1. non-crystalline SiO₂ with 4.1 surface OH groups per square nanometer, reaction O-H* + Si(nBu)(OH)3 → O-Si(nBu)(OH)2* + H2O (Si(nBu)(OH)3 = butyltrihydroxysilane), 1.45 nm² cell, gas at 10 Pa: transition-state theory on optB88-vdW//r2SCAN+rVV10 (remark: r2SCAN+rVV10 missed its lab check on sticking probabilities; one patch of a glass that a learned potential made; the slab has a lower form; with estimated vibrations) log10 of the site-normalised net rate (s⁻¹) at 150 °C, parallel reactions not considered -2.8, log10 of the site-normalised net rate (s⁻¹) at 250 °C, parallel reactions not considered -1.5, log10 of the site-normalised net rate (s⁻¹) at 350 °C, parallel reactions not considered -1.9, log10 of the site-normalised net rate (s⁻¹) at 450 °C, parallel reactions not considered -2.1
2. a-Si₃N₄ with 4.3 NH₂/nm² and 4.3 NH/nm², reaction Ru(PhEt)(Et-chd) → Ru(PhEt)* + Et-chd (Ru(PhEt)(Et-chd) = (1-ethyl-1,4-cyclohexadiene)(ethylbenzene)ruthenium), 1.16 nm² cell, gas at 10 Pa: transition-state theory on HSE06-D3(BJ)//r2SCAN+rVV10 (remark: r2SCAN+rVV10 missed its lab check on sticking probabilities; a lower path may exist; an approximate top, which may be no true saddle; crowded by its periodic images; its edge-sharing tetrahedra may be unusually reactive; one patch of a glass that a learned potential made; the slab has a lower form) log10 of the site-normalised net rate (s⁻¹) at 150 °C, parallel reactions not considered -10.8, log10 of the site-normalised net rate (s⁻¹) at 250 °C, parallel reactions not considered -8.1, log10 of the site-normalised net rate (s⁻¹) at 350 °C, parallel reactions not considered -6.5, log10 of the site-normalised net rate (s⁻¹) at 450 °C, parallel reactions not considered -5.4
3. bare TiN(100), reaction [C2H2N3]* + MoO2Cl2 → Cl* + [C2H2N3]MoO2Cl* at a full inhibitor layer of 1,2,4-triazole (bound by triazole → C2H2N3* + ½ H2; 5.6 per nm²), 1.78 nm² cell, gas at 10 Pa: transition-state theory on rev-vdW-DF2//r2SCAN+rVV10 (remark: not checked against measurements; from a constrained structure, not a true saddle; its electronic state is in doubt; the final products' energy is unknown; with estimated vibrations) log10 of the site-normalised net rate (s⁻¹) at 250 °C, parallel reactions not considered -39.9, log10 of the site-normalised net rate (s⁻¹) at 400 °C, parallel reactions not considered -31.4, log10 of the site-normalised net rate (s⁻¹) at 550 °C, parallel reactions not considered -26.0
4. non-crystalline Al₂O₃ with 7.2 surface OH groups per square nanometer, reaction O-H* + AlMe2(OiPr) → O-AlMe2* + iPrOH (AlMe2(OiPr) = isopropoxodimethylaluminium) at a full inhibitor layer of acetic acid (bound by AcOH + OH* → C2H3O2* + H2O; 5.4 per nm²), less one molecule per cell,, 1.11 nm² cell, gas at 10 Pa: transition-state theory on ωB97M-V//r2SCAN+rVV10 (remark: not checked against measurements; one patch of a glass that a learned potential made; the reference layer relaxed to a lower form; the slab has a lower form; with estimated vibrations) log10 of the site-normalised net rate (s⁻¹) at 150 °C, parallel reactions not considered -7.0, log10 of the site-normalised net rate (s⁻¹) at 250 °C, parallel reactions not considered -4.1, log10 of the site-normalised net rate (s⁻¹) at 350 °C, parallel reactions not considered -4.1
5. bare Cu(111), reaction CH3S* → CH3* + S* at a full inhibitor layer of methanethiol (bound by MeSH → CH3S* + ½ H2; 6.1 per nm²), 1.48 nm² cell: transition-state theory on r2SCAN+rVV10 (remark: this method missed its lab check on layers' densities and losses; other bonds change too; the product can fall back, so it assumes a further step that takes 1 s; the products may lie far above their lowest places) log10 of the site-normalised net rate (s⁻¹) at 150 °C, parallel reactions not considered -4.9, log10 of the site-normalised net rate (s⁻¹) at 250 °C, parallel reactions not considered -4.0, log10 of the site-normalised net rate (s⁻¹) at 350 °C, parallel reactions not considered -3.3, log10 of the site-normalised net rate (s⁻¹) at 450 °C, parallel reactions not considered -2.9
6. bare Mo(110) surface, reaction C6H5* + H2 → C6H6 + H* at a full inhibitor layer of benzenethiol (bound by PhSH → C6H5* + S* + ½ H2; 2.0 per nm²), 1.54 nm² cell, gas at 10 Pa: transition-state theory on rev-vdW-DF2//r2SCAN+rVV10 (remark: r2SCAN+rVV10 missed its lab check on layers' densities and losses; a lower path may exist; the loss may only thin the layer; the saddle may be that of another motion) log10 of the site-normalised net rate (s⁻¹) at 150 °C, parallel reactions not considered -8.7, log10 of the site-normalised net rate (s⁻¹) at 250 °C, parallel reactions not considered -3.7, log10 of the site-normalised net rate (s⁻¹) at 350 °C, parallel reactions not considered -0.3, log10 of the site-normalised net rate (s⁻¹) at 450 °C, parallel reactions not considered 1.3
7. bare W(110) surface, reaction HfCl4 → HfCl3* + Cl* at a full inhibitor layer of butyltrihydroxysilane (bound by Si(nBu)(OH)3 → SiC4H11O3* + ½ H2; 5.4 per nm²), less one molecule per cell,, 1.48 nm² cell, gas at 10 Pa: transition-state theory on optB88-vdW//r2SCAN+rVV10 (remark: not checked against measurements; from a constrained structure, not a true saddle; the final products' energy is unknown; the inhibitors move aside, over an unknown barrier; the reference layer relaxed to a lower form; the top may be a constrained point on the way into the layer; with estimated vibrations) log10 of the site-normalised net rate (s⁻¹) at 150 °C, parallel reactions not considered -25.0, log10 of the site-normalised net rate (s⁻¹) at 250 °C, parallel reactions not considered -20.4, log10 of the site-normalised net rate (s⁻¹) at 350 °C, parallel reactions not considered -17.3
8. non-crystalline HfO₂ with 6.7 surface OH groups per square nanometer, reaction HfCl4 → HfCl3* + Cl* at a full inhibitor layer of trimethoxy(propyl)silane (bound by Si(nPr)(OMe)3 + H* → SiC5H13O2* + CH4O; 2.5 per nm²), 1.19 nm² cell, gas at 10 Pa: transition-state theory on ωB97M-V//r2SCAN+rVV10 (remark: not checked against measurements; from a constrained structure, not a true saddle; in the adsorbed product the ligand only bridges to the surface; one patch of a glass that a learned potential made; the product can fall back, so it assumes a further step that takes 1 s; the top may be a constrained point on the way into the layer; with estimated vibrations) log10 of the site-normalised net rate (s⁻¹) at 150 °C, parallel reactions not considered 3.4, log10 of the site-normalised net rate (s⁻¹) at 250 °C, parallel reactions not considered 1.3, log10 of the site-normalised net rate (s⁻¹) at 350 °C, parallel reactions not considered -1.1
9. bare Ru(0001) surface, reaction HfCp2Me2 → Hf(C5H5)Me2* + C5H5* (HfCp2Me2 = bis(cyclopentadienyl)dimethylhafnium), 1.01 nm² cell, gas at 10 Pa: transition-state theory on r2SCAN+rVV10 (remark: this method missed its lab check on sticking probabilities; a higher saddle may lie on the way; crowded by its periodic images) log10 of the site-normalised net rate (s⁻¹) at 150 °C, parallel reactions not considered 4.1, log10 of the site-normalised net rate (s⁻¹) at 250 °C, parallel reactions not considered 4.1, log10 of the site-normalised net rate (s⁻¹) at 350 °C, parallel reactions not considered 4.1, log10 of the site-normalised net rate (s⁻¹) at 450 °C, parallel reactions not considered 4.0
10. Cu₂O(100) with 5.6 bridging OH per 100 Å² (model for the native oxide on copper), reaction [C5H7O2]* + Ru(tmm)(CO)3 → [C5H7O2]Ru(tmm)(CO)2* + CO (Ru(tmm)(CO)3 = tricarbonyl(trimethylenemethane)ruthenium) at a full inhibitor layer of acetylacetone (enol) (bound by Hacac + OH* → C5H7O2* + H2O; 2.8 per nm²), less one molecule per cell,, 1.43 nm² cell, gas at 10 Pa: transition-state theory on optB88-vdW//r2SCAN+rVV10 (remark: not checked against measurements; an unconfirmed saddle; the separated products may be too high; with estimated vibrations) log10 of the site-normalised net rate (s⁻¹) at 150 °C, parallel reactions not considered -18.7, log10 of the site-normalised net rate (s⁻¹) at 250 °C, parallel reactions not considered -15.4, log10 of the site-normalised net rate (s⁻¹) at 350 °C, parallel reactions not considered -13.1